Calculated properties

| crystal | system | method | remark | binding energy of S relative to a free S atom (positive if bound), charge state 0 before and after binding [eV] | dissociation energy for release of a free S atom, EF = E_CBM of a-InGaZnO4 [eV] |
|---|---|---|---|---|---|
| missing O atom with S added, near the boundary of amorphous SiO2 on amorphous InGaZnO4 | 1.2 Å into the amorphous InGaZnO4 from interface 2 | DFT (r2SCAN) | one site in one model; not checked against measurements | 5.02 | 5.02 |